Relaxed structures from a DFT study of these cases:
- the reaction Sc(OiPr)* + F* + iPrOH(g) → Sc(OiPr)2* + HF(g) at a top Sc atom (originally bonded to 5 F) on ScF3(100) at its fivefold site
- the reaction Sc(OiPr)2* + F* → Sc vacancy + ScF(OiPr)2(g) at a top Sc atom (originally bonded to 5 F) on ScF3(100) at its fivefold site
- the reaction Sc* + 3 F* → Sc vacancy + ScF3(g) at a top Sc atom (originally bonded to 5 F) on ScF3(100) at its fivefold site
- the reaction Sc* + 3 F* + 2 iPrOH(g) → Sc vacancy + ScF(OiPr)2(g) + 2 HF(g) at a top Sc atom (originally bonded to 5 F) on ScF3(100) at its fivefold site
- the etch reaction ScF3(s) + 2 iPrOH(g) → ScF(OiPr)2(g) + 2 HF(g) of bulk ScF3 (Pm-3m)
- a top Sc atom (originally bonded to 5 F) carrying 1 OiPr (the surface has 1 F fewer) on ScF3(100) at its fivefold site
- a top Sc atom (originally bonded to 5 F) carrying 2 OiPr (the surface has 2 F fewer) on ScF3(100) at its fivefold site

They can include metastable forms and reference structures, such as a clean host or a free molecule. Learned potentials proposed many of the starting structures, and made any amorphous part.

A slab (C6F88H14O2Sc30), relaxed in r2SCAN+rVV10 with the first 35 atoms held:
140
Lattice="12.7155 0 0 0 12.7155 0 0 0 32.5" pbc="T T F"
F 8.837 1.39 6.002
F 1.21 3.934 6.002
F 6.298 6.477 6
F 11.379 9.02 6.001
F 3.749 11.561 6.002
Sc 8.912 1.263 7.825
Sc 1.282 3.806 7.824
Sc 6.368 6.349 7.822
Sc 11.455 8.892 7.823
Sc 3.825 11.435 7.824
F 10.866 0.598 7.906
F 0.639 1.844 7.917
F 3.237 3.141 7.907
F 5.725 4.387 7.915
F 8.323 5.684 7.906
F 10.812 6.931 7.918
F 0.694 8.227 7.903
F 3.183 9.474 7.919
F 5.78 10.771 7.904
F 8.268 12.017 7.918
F 4.487 0.663 8.087
F 6.963 1.904 8.101
F 9.573 3.205 8.089
F 12.049 4.447 8.099
F 1.943 5.748 8.091
F 4.419 6.989 8.096
F 7.029 8.292 8.088
F 9.506 9.533 8.1
F 12.117 10.835 8.087
F 1.877 12.076 8.102
Sc 0.005 0.001 8.293
Sc 5.091 2.544 8.293
Sc 10.177 5.087 8.293
Sc 2.548 7.63 8.292
Sc 7.634 10.173 8.293
F 8.974 1.171 10.019
F 1.378 3.677 9.971
F 6.423 6.225 9.97
F 11.519 8.79 9.969
F 3.926 11.313 9.973
F 12.623 0.167 10.196
F 4.955 2.696 10.206
F 10.084 5.213 10.205
F 2.481 7.761 10.21
F 7.539 10.318 10.206
F 1.886 12.049 11.832
F 6.969 1.883 11.872
Sc 1.292 3.802 11.92
F 12.084 4.425 11.932
Sc 6.374 6.344 11.922
Sc 11.445 8.894 11.919
Sc 3.803 11.44 11.923
F 4.42 0.644 12.024
Sc 8.893 1.264 12.013
F 1.908 5.725 12.003
F 4.447 6.965 12.021
F 6.97 8.27 11.962
F 9.518 9.499 12
F 12.052 10.819 11.998
F 9.539 3.185 12.082
F 10.821 0.643 12.171
F 0.671 1.897 12.218
F 5.749 4.444 12.211
F 8.283 5.738 12.202
F 10.847 6.99 12.17
F 0.641 8.284 12.201
F 3.205 9.529 12.204
F 5.708 10.832 12.247
F 8.297 12.052 12.224
Sc 0.005 12.709 12.227
Sc 5.111 2.528 12.26
F 3.193 3.192 12.278
Sc 10.195 5.075 12.26
Sc 2.551 7.622 12.271
Sc 7.619 10.164 12.259
F 8.595 1.42 14.044
F 1.127 3.969 13.969
F 6.341 6.501 13.987
F 11.384 9.039 13.993
F 3.592 11.602 13.995
F 0.429 12.444 14.147
F 5.361 2.348 14.208
F 10.328 5.058 14.213
F 2.589 7.529 14.234
F 7.648 9.982 14.213
F 10.922 0.654 14.882
F 3.225 3.115 15.801
Sc 1.386 3.796 15.858
Sc 6.414 6.344 15.897
Sc 11.438 8.916 15.904
Sc 3.677 11.499 15.913
Sc 12.463 0.091 16.047
Sc 9.178 1.175 15.969
F 8.41 12.016 16.049
F 5.819 4.464 16.082
F 8.292 5.701 16.135
F 5.594 10.831 16.097
F 0.65 1.932 16.166
F 9.762 3.099 16.155
F 10.876 7.039 16.154
F 0.602 8.286 16.159
F 3.14 9.599 16.155
F 4.433 0.572 16.279
Sc 5.265 2.478 16.304
F 12.257 4.455 16.298
Sc 10.279 5.056 16.336
F 2.011 5.632 16.278
F 4.546 6.973 16.263
F 7.016 8.19 16.292
F 9.576 9.486 16.292
Sc 7.582 10.176 16.318
F 12.054 10.802 16.281
Sc 2.575 7.619 16.37
F 1.82 12.119 16.421
O 7.239 1.83 16.7
O 10.859 0.563 17.253
F 4.672 2.788 18.037
H 8.683 1.294 18.088
C 7.636 1.693 18.079
F 10.211 5.117 18.179
F 2.521 7.711 18.202
F 7.52 10.263 18.162
H 8.315 3.746 18.266
H 6.763 12.433 18.278
H 0.242 12.176 18.563
C 11.009 0.419 18.672
H 0.306 1.249 18.656
H 10.738 11 18.736
C 6.797 0.663 18.815
C 7.693 3.029 18.798
H 6.684 3.425 18.913
H 9.23 11.895 18.865
C 12.494 0.356 19.002
H 5.787 1.047 18.954
H 10.587 1.315 19.147
C 10.279 11.897 19.159
H 7.225 0.469 19.8
H 8.12 2.897 19.794
H 12.656 0.275 20.077
H 10.329 11.824 20.247

A slab (C6F88H14O2Sc30), relaxed in r2SCAN+rVV10 with the first 35 atoms held:
140
Lattice="12.7155 0 0 0 12.7155 0 0 0 32.5" pbc="T T F"
F 8.837 1.39 6.002
F 1.21 3.934 6.002
F 6.298 6.477 6
F 11.379 9.02 6.001
F 3.749 11.561 6.002
Sc 8.912 1.263 7.825
Sc 1.282 3.806 7.824
Sc 6.368 6.349 7.822
Sc 11.455 8.892 7.823
Sc 3.825 11.435 7.824
F 10.866 0.598 7.906
F 0.639 1.844 7.917
F 3.237 3.141 7.907
F 5.725 4.387 7.915
F 8.323 5.684 7.906
F 10.812 6.931 7.918
F 0.694 8.227 7.903
F 3.183 9.474 7.919
F 5.78 10.771 7.904
F 8.268 12.017 7.918
F 4.487 0.663 8.087
F 6.963 1.904 8.101
F 9.573 3.205 8.089
F 12.049 4.447 8.099
F 1.943 5.748 8.091
F 4.419 6.989 8.096
F 7.029 8.292 8.088
F 9.506 9.533 8.1
F 12.117 10.835 8.087
F 1.877 12.076 8.102
Sc 0.005 0.001 8.293
Sc 5.091 2.544 8.293
Sc 10.177 5.087 8.293
Sc 2.548 7.63 8.292
Sc 7.634 10.173 8.293
F 8.974 1.171 10.019
F 1.378 3.678 9.971
F 6.423 6.226 9.97
F 11.518 8.791 9.969
F 3.926 11.314 9.973
F 12.623 0.166 10.196
F 4.955 2.695 10.206
F 10.084 5.213 10.205
F 2.481 7.761 10.21
F 7.54 10.318 10.207
F 1.884 12.045 11.832
F 6.967 1.878 11.871
Sc 1.291 3.801 11.92
F 12.082 4.421 11.931
Sc 6.373 6.344 11.922
Sc 11.445 8.894 11.92
Sc 3.803 11.44 11.924
F 4.416 0.645 12.025
Sc 8.892 1.263 12.012
F 1.904 5.726 12.003
F 4.445 6.961 12.022
F 6.966 8.271 11.962
F 9.517 9.494 12.001
F 12.047 10.82 11.999
F 9.534 3.186 12.082
F 10.822 0.648 12.171
F 0.675 1.896 12.217
F 5.753 4.443 12.209
F 8.284 5.742 12.201
F 10.851 6.988 12.17
F 0.642 8.288 12.2
F 3.209 9.527 12.203
F 5.709 10.835 12.247
F 8.301 12.051 12.224
Sc 0.005 12.708 12.227
Sc 5.11 2.528 12.26
F 3.194 3.196 12.279
Sc 10.195 5.074 12.26
Sc 2.55 7.622 12.271
Sc 7.619 10.164 12.26
F 8.594 1.419 14.044
F 1.125 3.967 13.969
F 6.341 6.499 13.987
F 11.384 9.037 13.994
F 3.59 11.599 13.996
F 0.429 12.445 14.147
F 5.36 2.349 14.208
F 10.328 5.057 14.213
F 2.588 7.53 14.235
F 7.646 9.982 14.213
F 10.919 0.65 14.882
F 3.224 3.114 15.8
Sc 1.385 3.795 15.858
Sc 6.413 6.343 15.897
Sc 11.437 8.915 15.905
Sc 3.676 11.497 15.914
Sc 12.462 0.09 16.048
Sc 9.177 1.174 15.969
F 5.817 4.463 16.084
F 8.291 5.7 16.135
F 5.593 10.83 16.098
F 8.409 12.015 16.05
F 0.648 1.931 16.166
F 9.762 3.098 16.154
F 10.875 7.038 16.154
F 0.601 8.285 16.161
F 3.138 9.598 16.157
F 4.432 0.571 16.277
Sc 5.263 2.477 16.304
F 12.256 4.455 16.298
Sc 10.278 5.055 16.336
F 2.01 5.631 16.276
F 4.545 6.972 16.261
F 7.015 8.189 16.292
F 9.576 9.485 16.292
Sc 7.581 10.175 16.318
F 12.053 10.801 16.282
Sc 2.574 7.618 16.37
F 1.819 12.118 16.422
O 7.238 1.829 16.699
O 10.859 0.563 17.254
F 4.67 2.785 18.037
H 8.683 1.296 18.088
C 7.636 1.693 18.078
F 10.21 5.116 18.179
F 2.522 7.704 18.203
F 7.52 10.262 18.162
H 8.311 3.747 18.264
H 6.766 12.432 18.28
H 0.24 12.179 18.572
C 11.007 0.423 18.673
H 0.304 1.252 18.657
H 10.737 11.004 18.745
C 6.798 0.663 18.815
C 7.691 3.03 18.796
H 6.681 3.424 18.912
H 9.228 11.899 18.863
C 12.492 0.361 19.005
H 5.787 1.045 18.953
H 10.584 1.32 19.145
C 10.275 11.902 19.162
H 7.225 0.472 19.802
H 8.119 2.899 19.792
H 12.651 0.285 20.081
H 10.321 11.834 20.25

A slab (C6F88H14O2Sc30), relaxed in r2SCAN+rVV10 with the first 35 atoms held:
140
Lattice="12.7155 0 0 0 12.7155 0 0 0 32.5" pbc="T T F"
F 8.837 1.39 6.002
F 1.21 3.934 6.002
F 6.298 6.477 6
F 11.379 9.02 6.001
F 3.749 11.561 6.002
Sc 8.912 1.263 7.825
Sc 1.282 3.806 7.824
Sc 6.368 6.349 7.822
Sc 11.455 8.892 7.823
Sc 3.825 11.435 7.824
F 10.866 0.598 7.906
F 0.639 1.844 7.917
F 3.237 3.141 7.907
F 5.725 4.387 7.915
F 8.323 5.684 7.906
F 10.812 6.931 7.918
F 0.694 8.227 7.903
F 3.183 9.474 7.919
F 5.78 10.771 7.904
F 8.268 12.017 7.918
F 4.487 0.663 8.087
F 6.963 1.904 8.101
F 9.573 3.205 8.089
F 12.049 4.447 8.099
F 1.943 5.748 8.091
F 4.419 6.989 8.096
F 7.029 8.292 8.088
F 9.506 9.533 8.1
F 12.117 10.835 8.087
F 1.877 12.076 8.102
Sc 0.005 0.001 8.293
Sc 5.091 2.544 8.293
Sc 10.177 5.087 8.293
Sc 2.548 7.63 8.292
Sc 7.634 10.173 8.293
F 8.903 1.167 10.018
F 1.326 3.71 9.975
F 6.4 6.207 9.977
F 11.513 8.794 9.99
F 3.812 11.344 9.957
F 0.026 0.079 10.214
F 5.064 2.712 10.207
F 10.109 5.221 10.207
F 2.472 7.754 10.214
F 7.647 10.355 10.189
F 4.507 0.636 11.949
Sc 1.278 3.81 11.93
Sc 6.37 6.362 11.93
F 7.087 8.243 11.855
Sc 11.447 8.884 11.948
Sc 3.824 11.448 11.907
F 10.787 0.534 12.04
Sc 8.906 1.258 12.013
F 9.607 3.16 11.987
F 12.104 4.509 12.027
F 1.976 5.711 12.035
F 4.475 7.064 12.032
F 9.562 9.608 12.027
F 5.704 10.708 12.008
F 7.01 1.974 12.105
F 3.16 3.124 12.148
F 12.177 10.765 12.064
F 0.584 1.925 12.193
F 8.24 5.654 12.204
F 10.749 7.005 12.185
F 0.609 8.19 12.237
F 3.107 9.574 12.189
Sc 7.629 10.162 12.211
F 1.935 12.139 12.184
Sc 5.093 2.551 12.261
F 5.663 4.495 12.258
Sc 10.172 5.065 12.267
Sc 2.551 7.634 12.28
F 8.157 12.097 12.254
Sc 12.702 12.709 12.275
F 4.101 11.517 13.934
F 1.275 3.91 13.999
F 6.385 6.644 14.003
F 11.307 8.949 14.031
F 9.033 1.4 14.053
F 12.438 0 14.225
F 5.058 2.446 14.218
F 10.223 4.949 14.224
F 2.632 7.585 14.246
F 7.512 9.815 14.155
F 8.907 11.77 15.074
F 1.969 12.023 15.575
Sc 3.843 11.485 15.829
Sc 1.325 3.794 15.914
Sc 6.44 6.506 15.921
Sc 11.425 8.81 15.942
Sc 8.946 0.912 16.018
F 7.059 1.763 16.117
F 0.728 1.905 16.113
F 5.808 4.585 16.085
Sc 7.794 10.413 16.087
F 5.77 10.84 16.062
F 3.205 3.21 16.205
F 8.262 5.76 16.151
F 10.826 6.933 16.168
F 0.597 8.22 16.158
F 3.234 9.626 16.225
F 12.101 10.666 16.235
F 4.413 0.607 16.314
Sc 5.2 2.587 16.322
F 9.507 2.957 16.263
F 12.16 4.365 16.261
Sc 10.147 4.898 16.346
F 1.942 5.67 16.258
F 4.564 7.057 16.292
Sc 0.067 12.636 16.288
Sc 2.576 7.643 16.384
F 7.08 8.364 16.417
F 9.59 9.479 16.487
O 10.839 0.538 16.814
O 7.939 12.101 17.256
H 6.022 12.467 17.89
F 0.882 12.429 17.951
H 11.433 2.832 18.102
C 10.596 0.843 18.213
F 5.25 2.651 18.163
F 10.122 5.014 18.184
F 2.534 7.698 18.217
H 9.56 1.229 18.279
C 6.989 12.215 18.337
H 6.565 10.062 18.363
C 11.498 1.948 18.73
H 10.019 11.526 18.65
H 7.434 1.566 18.818
H 12.531 1.6 18.787
C 6.892 10.865 19.035
C 10.683 12.293 19.048
H 11.708 11.923 19.052
C 7.336 0.602 19.318
H 7.856 10.591 19.469
H 11.18 2.234 19.734
H 6.154 10.896 19.839
H 8.244 0.372 19.874
H 6.516 0.711 20.029
H 10.401 12.501 20.082

A slab (C6F88H14O2Sc30), relaxed in r2SCAN+rVV10 with the first 35 atoms held:
140
Lattice="12.7155 0 0 0 12.7155 0 0 0 32.5" pbc="T T F"
F 8.837 1.39 6.002
F 1.21 3.934 6.002
F 6.298 6.477 6
F 11.379 9.02 6.001
F 3.749 11.561 6.002
Sc 8.912 1.263 7.825
Sc 1.282 3.806 7.824
Sc 6.368 6.349 7.822
Sc 11.455 8.892 7.823
Sc 3.825 11.435 7.824
F 10.866 0.598 7.906
F 0.639 1.844 7.917
F 3.237 3.141 7.907
F 5.725 4.387 7.915
F 8.323 5.684 7.906
F 10.812 6.931 7.918
F 0.694 8.227 7.903
F 3.183 9.474 7.919
F 5.78 10.771 7.904
F 8.268 12.017 7.918
F 4.487 0.663 8.087
F 6.963 1.904 8.101
F 9.573 3.205 8.089
F 12.049 4.447 8.099
F 1.943 5.748 8.091
F 4.419 6.989 8.096
F 7.029 8.292 8.088
F 9.506 9.533 8.1
F 12.117 10.835 8.087
F 1.877 12.076 8.102
Sc 0.005 0.001 8.293
Sc 5.091 2.544 8.293
Sc 10.177 5.087 8.293
Sc 2.548 7.63 8.292
Sc 7.634 10.173 8.293
F 8.97 1.143 10.021
F 1.342 3.698 9.987
F 6.424 6.239 9.97
F 11.507 8.727 9.958
F 3.932 11.311 9.971
F 12.611 0.224 10.188
F 5.008 2.676 10.206
F 10.135 5.268 10.208
F 2.466 7.741 10.213
F 7.519 10.336 10.204
F 12.152 10.792 11.841
F 1.925 12.132 11.828
F 9.626 3.169 11.917
Sc 1.294 3.792 11.942
Sc 6.37 6.356 11.923
Sc 11.444 8.893 11.904
F 9.538 9.563 11.944
Sc 3.816 11.442 11.92
F 4.515 0.618 12.026
Sc 8.922 1.275 12.013
F 7.016 1.956 11.972
F 12.122 4.509 12.034
F 4.461 7.034 12.014
F 7.034 8.261 11.979
F 1.971 5.696 12.059
F 10.802 0.535 12.228
F 0.601 1.911 12.22
F 3.181 3.119 12.199
F 5.692 4.473 12.195
F 8.262 5.685 12.201
F 0.611 8.206 12.204
F 3.137 9.554 12.192
F 8.229 12.096 12.242
Sc 0.014 12.692 12.207
Sc 5.118 2.535 12.265
Sc 10.189 5.069 12.256
F 10.777 7.013 12.282
Sc 2.545 7.624 12.277
Sc 7.63 10.178 12.252
F 5.691 10.763 12.265
F 11.419 9.284 13.925
F 1.282 3.849 14.021
F 6.302 6.507 13.985
F 3.575 11.625 13.983
F 8.797 1.519 14.052
F 0.348 12.414 14.14
F 5.219 2.437 14.224
F 10.184 4.718 14.194
F 2.574 7.57 14.245
F 7.727 10.031 14.203
F 11.1 1.069 15.006
F 10.878 7.028 15.437
Sc 11.412 8.891 15.806
Sc 1.395 3.795 15.934
Sc 6.398 6.406 15.898
Sc 3.712 11.517 15.896
Sc 9.299 1.299 16.007
F 5.624 10.87 15.974
Sc 12.517 0.089 16.08
F 3.264 3.164 16.14
F 8.287 5.788 16.059
F 8.48 12.114 16.063
F 5.842 4.501 16.151
F 12.243 4.463 16.224
Sc 10.273 5.152 16.23
F 0.55 8.258 16.2
F 3.138 9.628 16.169
F 12.067 10.789 16.177
F 4.454 0.599 16.278
F 7.25 1.835 16.295
F 0.71 1.938 16.349
Sc 5.308 2.494 16.343
F 1.984 5.657 16.294
F 4.518 6.997 16.264
F 6.988 8.265 16.261
F 9.572 9.449 16.311
Sc 7.611 10.265 16.296
Sc 2.547 7.648 16.382
F 1.849 12.142 16.39
O 9.669 3.202 16.791
O 10.891 0.396 17.29
F 10.464 6.064 17.85
H 7.386 3.703 18.137
F 7.377 10.381 18.12
F 5.192 2.602 18.179
C 9.427 2.987 18.206
F 2.519 7.744 18.214
H 9.109 1.928 18.326
H 10.593 10.587 18.342
H 0.223 11.638 18.397
H 11.529 2.631 18.551
H 0.382 0.679 18.724
C 8.289 3.848 18.724
H 8.581 4.899 18.716
H 9.18 11.567 18.731
C 11.037 12.677 18.652
C 10.238 11.427 18.941
C 12.521 12.49 18.949
C 10.71 3.197 18.994
H 10.97 4.255 19
H 10.663 0.761 19.297
H 8.06 3.569 19.754
H 10.576 2.88 20.031
H 10.337 11.158 19.995
H 12.681 12.266 20.004

A molecule (C6FH14O2Sc), relaxed in r2SCAN+rVV10:
24
C6FH14O2Sc
Sc 0.947 0.702 -1.647
F 1.836 1.419 -3.127
O -0.92 0.729 -1.579
C -2.299 0.641 -1.335
C -2.555 0.507 0.159
C -2.883 -0.524 -2.117
H -2.766 1.571 -1.692
H -2.098 -0.413 0.532
H -2.121 1.349 0.699
H -3.625 0.474 0.373
H -2.443 -1.463 -1.771
H -3.965 -0.582 -1.983
H -2.671 -0.414 -3.181
O 1.928 -0.009 -0.224
C 2.455 -0.551 0.959
C 1.336 -1.131 1.81
C 3.241 0.516 1.704
H 3.145 -1.362 0.68
H 0.783 -1.887 1.25
H 0.64 -0.34 2.098
H 1.731 -1.593 2.717
H 2.574 1.329 2.003
H 4.024 0.927 1.067
H 3.705 0.103 2.602
